crystal	symmetry	case	theory	remark	A_iso(¹⁷⁷Hf) [MHz]	¹⁷⁷Hf dipolar HFC A_dip (A∥ = A_iso + 2A_dip) [MHz]
monoclinic HfO2	#14	F-F pair (F_O–F_i), charge +1, spin 1/2, on the O site with 3 Hf at a mean 2.08 Å, about C1 symmetry, nucleus: Hf with 7 O at 2.05 to 2.24 Å, 3.06 Å from the atom with the most spin	DD-PBE0 on HSE06 geometries	a lower, rearranged state exists; the isotropic part lacks core polarization	-6.22	-0.18